formula, space group, theory, calculated lowest direct band-gap energy E_dir [eV], experiment
Lu2 O5 Si1, "C2/c, monoclinic", DD-RSH-CAM, 7.932, "Lu2 O5 Si1 (monoclinic C2/c): optical gap 6.19 eV (single crystal, 298 K, Ce-doped, (31-1) plate, linear extrapolation of absorption edge, optical transmission)"